First-principles data

tetragonal Co2CaSi2 (#139) (uniaxially strained by +2% along [110]) was studied in r2SCAN meta-GGA, where its mean transverse strain ε_trans equals -0.430 %.
tetragonal Sr4Sb2O (#107) (uniaxially strained by -2% along [001]) was studied in GGA-PBEsol, where its mean transverse strain ε_trans equals 0.463 %.
Within r2SCAN meta-GGA, BaPt2As (I-42d) (-1% uniaxial strain along [110]) is found to have a mean transverse strain ε_trans of 0.401 %.
trigonal TiSi2C3 (#156) (uniaxially strained by -2% along [0001]) was studied in r2SCAN meta-GGA, where its mean transverse strain ε_trans equals 0.362 %.
RuAlCl6 (R-3m) (+2% uniaxial strain along [0001]) was studied in r²SCAN+rVV10 (remark: not the ground state), where its mean transverse strain ε_trans equals -0.469 %.
rhombohedral Zn5S2SeTe2 (#160) (uniaxially strained by +1.5% along [1-100]) was studied in HSE06 hybrid DFT, where its mean transverse strain ε_trans equals -0.405 %.
tetragonal NiPd4 (#139) (uniaxially strained by +1% along [110]) was studied in GGA-PBEsol, where its mean transverse strain ε_trans equals -0.393 %.
InGa5B2Sb8 (R3m) (-3% uniaxial strain along [11-20]) was studied in r2SCAN meta-GGA, where its mean transverse strain ε_trans equals 0.673 %.
tetragonal SnHgAg2S4 (#121) (uniaxially strained by -1% along [001]) was studied in r2SCAN meta-GGA, where its mean transverse strain ε_trans equals 0.428 %.
Within r2SCAN meta-GGA, tetragonal ScSr2O3Cl (#129) (uniaxially strained by +3% along [110]) is found to have a mean transverse strain ε_trans of -0.682 %.
Sc2AlN3 (I4/mmm) (+2.25% uniaxial strain along [001]) was studied in HSE06 hybrid DFT, where its mean transverse strain ε_trans equals -0.557 %.
Within GGA-PBEsol, hexagonal AuScGe (#186) (uniaxially strained by -1% along [11-20]) is found to have a mean transverse strain ε_trans of 0.371 %.
tetragonal Be3Fe (#123) (uniaxially strained by +1.6% along [110]) was studied in GGA-PBEsol (remark: not the ground state), where its mean transverse strain ε_trans equals -0.351 %.
Within r²SCAN+D3(BJ), trigonal TiHf4S6Se4 (#156) (uniaxially strained by +0.5% along [1-100]) is found to have a mean transverse strain ε_trans of -0.097 %.
Within HSE06 hybrid DFT, hexagonal AcNaSbH (#187) (uniaxially strained by -1% along [0001]) is found to have a mean transverse strain ε_trans of 0.131 %.
CoNi5 (P4/mmm) (+0.8% uniaxial strain along [110]) was studied in r2SCAN meta-GGA, where its mean transverse strain ε_trans equals -0.297 %.